Crystal	Space group	Case	Method	Remark	Result
Ti<sub>3</sub>TaCo<sub>4</sub>Si<sub>4</sub>	#25	-	DFT (r2SCAN)	doubtful: it includes the strain energy of another functional's geometry	energy of formation -0.37 eV/atom
Co<sub>3</sub>Zn(11-20) surface	#187	slab thickness = 6.3 Å	hybrid DFT (HSE06)	doubtful: the cells may be in different spin or electronic states, so their differences needn't come from the stated change	work function 4.22 eV
tetragonal silicon(IV) sulfide	#122	Cu atom occupying a Si lattice site (CuSi), substitution level 1/8	DFT (r2SCAN)	-	substitution energy 4.16 eV
UOs<sub>2</sub>	#194	-	optPBE-vdW	-	density of states within about 0.4 eV of the Fermi level 1.817 states/eV per atom